Simulation summary

Calculations on the surface reaction cyclo[CCCH2CH2CCHCH2CH](ads) → cyclo[CCCH2CH2CCCH2CH](ads) + H(ads) on Ir(100) with optB88-vdW//rev-vdW-DF2 (remark: the same calculation in rev-vdW-DF2 missed its lab check) yield an activation energy (E_a) relative to the adsorbed reactant state of 0.26 eV.

Calculations on the reaction MoCl4* → MoCl3* + Cl* on Mo(110) precovered with 14.3 Al per nm² (1.12 nm² cell) with optB88-vdW//rev-vdW-DF2 (remark: the same calculation in rev-vdW-DF2 missed its lab check on clean surfaces' barriers; it may split as it lands; further bonds break past the saddle) yield an activation energy (E_a) relative to the adsorbed reactant state of 0.42 eV.

With rev-vdW-DF2, we obtain for the reaction Al(dmap)Cl2* → AlCl2* + dmap* on Al/Cu-terminated θ-CuAl2(101) (dmap: 1-dimethylamino-2-propoxide) (remark: this method missed its lab check) an activation energy (E_a) relative to the adsorbed reactant state of 1.43 eV and an apparent activation barrier, referenced to the gas-phase reactant of -0.26 eV.

With r²SCAN+rVV10//rev-vdW-DF2, we obtain for CF3* → CF2* + F* on Rh(100) (remark: the same calculation in rev-vdW-DF2 missed its lab check) an activation energy (E_a) relative to the adsorbed reactant state of 0.36 eV.